| crystal | symmetry | theory | result |
|---|---|---|---|
| La5Cu2 | C2/c | r²SCAN | resistivity times mean free path along worst axis 31.2 ×10⁻¹⁶ Ω m² |
| Ag1 Sr4 Zn3 | Pmm2, #25 | r²SCAN | colour CIELAB (L*) 85; colour CIELAB (a*) -3; colour CIELAB (b*) 9; colour CIELAB (C*) 10 |
| Al3 Sc4 Ti1 | P4/mmm, #123 | r²SCAN | permittivity at 633 nm (ε1) -1.3; permittivity at 633 nm (ε2) 24 |
| Al1 Pt5 Sc1 | P4/mmm, #123 | r²SCAN | shear modulus 83.2 GPa; Young's modulus 219 GPa; Poisson ratio 0.32; density 15.5 g/cm³; hydrostatic bulk modulus 197 GPa; universal anisotropy index 0.43 |
| Hf6C4P | Cmcm | r²SCAN | states at Fermi level with spin-orbit coupling 0.16 per eV per atom; cohesive energy with spin-orbit coupling 7.48 eV/atom |
| Cr3 Cu2 Nb1 S8 | P2221, #17 | r²SCAN | nearest neighbours (Cu–S) 2.24 Å; nearest neighbours (Cr–S) 2.37 Å; nearest neighbours (Nb–S) 2.40 Å |
| B1 Cs1 O11 S3 | P21/c, #14 | r²SCAN | mean Bader charge (Cs) 0.95 e; mean Bader charge (B) 2.46 e; mean Bader charge (S) 3.99 e; mean Bader charge (O) -1.40 e |
| ordered Cs0.5Rb2.5Bi | P3m1, #156 | HSE06 | computed least direct gap 0.46 eV; computed band gap with spin-orbit coupling 0.00 eV |
| ordered BaIn2.5Al1.5 | P-4m2, #115 | r²SCAN | shear modulus 24.3 GPa; Young's modulus 61.8 GPa; Poisson ratio 0.27; density 5.60 g/cm³; hydrostatic bulk modulus 45.4 GPa; universal anisotropy index 0.21 |
| Br8 Cu2 Mn1 Rb3 | P-3m1, #164 | HSE06 | sizes of the largest moments within atomic spheres (Mn) 4.44 μB; sizes of the largest moments within atomic spheres (Cu) 0.20 μB |
| La4 N2 Sb2 Se1 | C2/m, #12 | r2SCAN+rVV10 | states at the Fermi level per eV per atom of its element (La 5d) 0.14; states at the Fermi level per eV per atom of its element (La 4f) 0.024; states at the Fermi level per eV per atom of its element (Sb 5s) 0.006; states at the Fermi level per eV per atom of its element (Sb 5p) 0.27; states at the Fermi level per eV per atom of its element (N 2p) 0.037; states at the Fermi level per eV per atom of its element (Se 4p) 0.007 |
| Al3 Cr1 Ge2 Y3 | P-62m, #189 | r²SCAN | states at the Fermi level per eV per atom of its element (Y 4d) 0.29; states at the Fermi level per eV per atom of its element (Cr 3d) 0.43; states at the Fermi level per eV per atom of its element (Al 3p) 0.099; states at the Fermi level per eV per atom of its element (Ge 4s) 0.012; states at the Fermi level per eV per atom of its element (Ge 4p) 0.068 |